[r2SCAN] GdNiPb [P-62m]: E_f = -0.45 eV per atom